Calculated properties

When the band of the O-H stretch of hydrogen-bonded OH bonded to Hf and Si (one mode per cell) at the reacting site before the step O-HfCl3* + Me2NNH2 → O-HfCl2(NHNMe2)* + HCl (earlier: HfCl4 binds at O-H and loses Cl as HCl) on α-cristobalite SiO2(101) surface with 4.9 single silanol groups per nm² (1.6 nm² cell) is calculated with rev-vdW-DF2, the d_avg of the bonds involved in the stretching mode is 0.990 Å.